DFT results

crystal, system, theory, remark, result
bare ruthenium(0001), "reaction Ta(NtBu)(NMe2)3 → C10H26N4Ta* + H* (by C-H scission; Ta(NtBu)(NMe2)3 = (tert-butylimido)tris(dimethylamido)tantalum) at a full inhibitor layer of butanethiol (bound by BuSH → C4H9S* + ½ H2; 5.7 per nm²), less one molecule per cell,, 1.57 nm² slab cell, gas phase at 10 Pa", transition-state theory on rev-vdW-DF2//r²SCAN+rVV10, not checked against measurements; an unconfirmed saddle; assumes that the H is carried off; with estimated vibrations, "log10(net TOF / s⁻¹) at 150 °C, without competing reactions -28.0; log10(net TOF / s⁻¹) at 250 °C, without competing reactions -24.0; log10(net TOF / s⁻¹) at 350 °C, without competing reactions -21.3"
Co(0001) precovered with one monolayer of H in threefold fcc hollows, "reaction Ru(tmm)(CO)3 → Ru(tmm)(CO)2* + CO* (Ru(tmm)(CO)3 = tricarbonyl(trimethylenemethane)ruthenium), surface cell area 0.84 nm²", RPBE//r²SCAN+rVV10, r2SCAN+rVV10 missed its lab check on barriers; a lower path may exist, ΔE‡ (from the adsorbed state) 3.14 eV; ΔETS (vs. separated reactants) 3.40 eV
amorphous HfO2 with 6.7 OH per 100 Å² of surface, "reaction O-H* + Hf(NMe2)4 → O-Hf(NMe2)3* + HNMe2 (Hf(NMe2)4 = tetrakis(dimethylamido)hafnium) at a full inhibitor layer of isopropanol (bound by iPrOH + OH* → C3H7O* + H2O; 5.0 per nm²), less one molecule per cell,, surface cell area 1.19 nm²", optB88-vdW//r²SCAN+rVV10, not checked against measurements; one patch of a glass that a learned potential made, "ΔETS (vs. separated reactants) 1.51 eV; ΔE‡ (from the adsorbed state) 2.45 eV; inhibitor-induced shift in transition-state energy (inhibited minus uninhibited surface, each at its best site) 3.53 eV; energy of the adsorbed products relative to the separated reactants 0.76 eV; ΔE, separated reactants → separated products 0.64 eV"
amorphous WO3 with 4.1 OH per nm² (a model of tungsten's native oxide), "HfCl4 adsorbed on a full inhibitor layer of 3-hexyne (bound by hexyne + H* → C6H11*; 2.7 per nm²), less one molecule per cell,, 1.46 nm² cell", transition-state theory on rev-vdW-DF2//r²SCAN+rVV10, "not checked against measurements; one patch of a glass that a learned potential made; the adsorbed precursor has a lower state, perhaps behind a barrier; with estimated vibrations", Arrhenius parameter Ea of molecular desorption at 250 °C 0.66 eV; base-10 logarithm of the rate constant for desorption of the intact molecule in s⁻¹ at 150 °C 8.8; base-10 logarithm of the rate constant for desorption of the intact molecule in s⁻¹ at 250 °C 10.3; base-10 logarithm of the rate constant for desorption of the intact molecule in s⁻¹ at 350 °C 11.3
bare copper(111), "RuO4 adsorbed on a full inhibitor layer of butyltrihydroxysilane (bound by Si(nBu)(OH)3 → SiC4H11O3* + ½ H2; 5.4 per nm²), surface cell area 1.48 nm²", r²SCAN+rVV10, not checked against measurements; the reference layer relaxed to a lower form, "adsorption energy of the intact molecule, negative when bound -0.57 eV"
a-Si3N4 with 4.3 NH2/nm² and 4.3 NH/nm², "reaction N-H* + CCTBA → N-Co2(CO)6(C6H10·H)* (with further changes of bonds; CCTBA = dicobalt hexacarbonyl tert-butylacetylene), surface cell area 1.16 nm²", r²SCAN+rVV10, one patch of a glass that a learned potential made; the slab has a lower form, atoms-in-molecules (AIM) charge of the reacting N atom at the transition state -1.60 e; atoms-in-molecules (AIM) charge of the reacting H atom at the transition state 0.29 e; atoms-in-molecules (AIM) charge of the reacting C atom at the transition state -0.29 e; atoms-in-molecules (AIM) charge of the reacting Co atom at the transition state 0.84 e
"Si0.5Ge0.5(100)-(2×1), with one H on each dimer atom", "reaction Ge-H* + Ru(EtCp)2 → Ge-Ru(EtCp)* + EtCpH (Ru(EtCp)2 = bis(ethylcyclopentadienyl)ruthenium), 1.22 nm² cell, gas at 10 Pa", transition-state theory on rev-vdW-DF2//r²SCAN+rVV10, this method missed its lab check on sticking probabilities; one random arrangement of the alloy, "Arrhenius activation energy of the surface reaction starting from the adsorbed state at 250 °C 1.74 eV; log10 of the first-order rate constant for reaction of the adsorbed species, in s⁻¹, at 250 °C -4.1; log kb (base 10, backward reaction, s⁻¹) at 250 °C 7.3; base-10 logarithm of the reactive sticking coefficient, 250 °C -16.4"
"Mo(110), with half a layer of O in threefold hollows (2×1)", "reaction Hf(NMe2)4 → C8H23HfN4* + H* (by C-H scission, on the surface's metal atoms; Hf(NMe2)4 = tetrakis(dimethylamido)hafnium) at a full inhibitor layer of aniline (bound by aniline → C6H6N* + ½ H2; 3.9 per nm²), 1.82 nm² cell", rev-vdW-DF2//r²SCAN+rVV10, "not checked against measurements; the inhibitors move aside, over an unknown barrier", "ΔETS (vs. separated reactants) 0.94 eV; ΔE‡ (from the adsorbed state) 1.60 eV; inhibitor-induced shift in transition-state energy (inhibited minus uninhibited surface, each at its best site) 2.97 eV"